Formula, Space group, Method, Correction by AFQMC to the volume [%]
Rb2Sn2O3, R-3m, AFQMC on the volume (against r²SCAN), -3.0
xenotime-type LuPO4, -, AFQMC on the volume (against r²SCAN), 1.1
alpha-BeH2, Ibam, AFQMC on the volume (against r²SCAN), -0.8
MgW2N4, R-3m, AFQMC on the volume (against r²SCAN), -0.7